PBE predicts that beta-HgS (remark: doubtful: it includes the strain energy of another functional's geometry) has a heat of formation of -0.15 eV per atom. As measured, HgS (F-43m) has a formation enthalpy of -54 kJ/mol (black, cubic, 298 K).
r²SCAN gives Al2NiCo (P2_1, monoclinic) a heat of formation of -0.47 eV per atom.
PBE gives AlNaGe (P4/nmm, tetragonal) a heat of formation of -0.19 eV per atom.
MACE-MPA-0 (machine-learned potential) gives ordered Zn0.25Cd0.75S (P-43m, cubic) a heat of formation of -0.68 eV per atom.
PBE predicts that Al4ZrHf3N8 (P-3m1, trigonal) has a heat of formation of -1.16 eV per atom.
MACE-MPA-0 (machine-learned potential) gives a free-standing 2D crystal of GeBiSbSe4 (R3m, rhombohedral) (1-layer) (remark: doubtful: it includes the strain energy of another functional's geometry) a heat of formation of -0.28 eV per atom.
PW91 predicts that MnP-type MoAs (Pnma) (remark: doubtful: it includes the strain energy of another functional's geometry) has a heat of formation of -0.22 eV per atom.
PET-MAD-S 1.6 (machine-learned potential) predicts that CdZn3Se2STe (Pmm2, orthorhombic) has a heat of formation of -0.79 eV per atom.
rVV10 predicts that SnGeTe3 (P21/c) has a heat of formation of -0.10 eV per atom.
PBE predicts that ZnCdSSe (P3m1, trigonal) has a heat of formation of -0.65 eV per atom.
PBE gives NbWO4 (Cmmm, orthorhombic) (remark: doubtful: it includes the strain energy of another functional's geometry) a heat of formation of -2.16 eV per atom.
PW91 gives PtPdTe2 (R3m, rhombohedral) (remark: doubtful: it includes the strain energy of another functional's geometry) a heat of formation of -0.26 eV per atom.